Calculated properties

When Te-site Bi (BiTe) (6-fold site) in a sheet of diantimony tritelluride (Sb2Te3) (-0.5% in-plane biaxial strain, 16.7% Bi doping) is calculated with DFT (LDA), the height between the outermost atoms is 7.441 Å, the mean distance from the doped site to its 6 nearest neighbours is 3.116 Å and the change in area per atom is 0.000 %.

When a (111) slab of strontium dihydride (SrH2) (~10 Å thick, outermost H replaced by Cl) is calculated with DFT-PBE, the height between the outermost atoms is 9.934 Å and the distance from a replaced site to the nearest atom of the rest of the film is 2.855 Å.

We ran DFT-PBE on neutral Se on the Ge site (SeGe) (next to 1 S and 2 Se) in a sheet of ordered GeS0.5Se0.5 (supercell size: 32 atoms) and found that its height between the outermost atoms is 2.652 Å, its mean outward shift of the defect site's first shell of neighbours is 0.153 Å and its largest shift of a host atom is 0.351 Å.

We ran DFT-PBE on neutral S on the Te site (STe) (site 1 of 3) in a sheet of ordered Sb2S1.5Te1.5 (supercell size: 20 atoms) and found that its height between the outermost atoms is 7.185 Å, its mean outward shift of the defect site's first shell of neighbours is -0.142 Å and its largest shift of a host atom is 0.352 Å.